Calculated properties

Calculations on the surface step Ir(CH$_{2}$CHCH$_{2}$)$_{3}$* + O* → Ir(CH$_{2}$CHCH$_{2}$)$_{2}$(CH$_{2}$CCH$_{2}$)* + OH* on an Ir(211) slab carrying 7.7 preadsorbed O atoms per nm² (lateral cell area: 1.82 nm²) with harmonic transition-state theory on optB88-vdW//rev-vdW-DF2 (remark: the same calculation in rev-vdW-DF2 missed its lab check on clean surfaces' barriers; the surface itself rearranges; the layer rearranges into a higher form than its reference, and a lower one may exist; may be too fast, as any rise to the separated fragments isn't counted) yield a log10 of the forward rate constant in s⁻¹ (200 °C, per site at unit coverages) of -0.4, a log10 of the forward rate constant in s⁻¹ (300 °C, per site at unit coverages) of 1.6 and a log10 of the forward rate constant in s⁻¹ (400 °C, per site at unit coverages) of 3.0. With harmonic transition-state theory on r²SCAN+rVV10//rev-vdW-DF2, we obtain for the surface reaction of acac ligands with adsorbed HCOOH to adsorbed Hacac and HCOO on Rh(100) (Hacac: acetylacetone (enol), acac: acetylacetonate) (remark: the same calculation in rev-vdW-DF2 missed its lab check on barriers; a lower minimum lies just before the saddle) a log10 of the forward rate constant in s⁻¹ (200 °C, per site at unit coverages) of 13.0, a log10 of the forward rate constant in s⁻¹ (300 °C, per site at unit coverages) of 13.1 and a log10 of the forward rate constant in s⁻¹ (400 °C, per site at unit coverages) of 13.1.